DFT results

Zr6Si2P in P-62m; AM05; calculated energy band gap: 0.00 eV
ZrIn2Si in I4/mmm; DFT-r2SCAN; enthalpy of formation: -0.23 eV atom⁻¹
TiTeSe2S2 in P-1, (100) biaxial strain, ε∥ = +3.6%, ε⊥ = 0; rVV10; lowest optical phonon frequency at Γ (imaginary shown as negative): -121.0 cm-1
Ta5Au in Cmmm; PET-MAD-S 1.6 (machine-learned potential) (remark: without LO-TO splitting); highest Γ-point phonon frequency: 164 cm-1
ordered Hf0.5Ti0.5Al in Cmmm; DFT-r2SCAN; calculated energy band gap: 0.00 eV
Cs4Sn4BrCl11 in Pm; DFT-PBEsol (remark: doubtful: the cell and its end members may not have kept one structure); E_mix (ref. CsSnBr3 and CsSnCl3, both Pnma): -0.666 meV/atom
TiCrC2 in R3m, cell parameters taken from TiMoC2; DFT (LDA); electronic density of states near the Fermi level (within about 0.2 eV): 0.112 states/eV per atom
AgCa2GaTe4 in I-42m; MACE-MPA-0 (machine-learned potential); K0: 30 GPa
FeGa2Si in P63/mmc, (0001) biaxial strain, ε∥ = -3.6%, ε⊥ = 0; DFT-HSE06; electronic density of states near the Fermi level (within about 0.2 eV): 0.260 states/eV per atom; strain energy Es: 53.21 meV/atom; avg. in-plane stress (+ = tension): -19.72 GPa
ordered In0.4Ga0.6As in Imm2; GFN1-xTB (tight binding); θD from the mean sound velocity: 240.1 K
AgZnPO4 in I-4; DFT-r2SCAN; enthalpy of formation: -1.79 eV atom⁻¹
MnFePt2Ni8 in C2/m; r2SCAN+rVV10; volume: 11.7 A^3/atom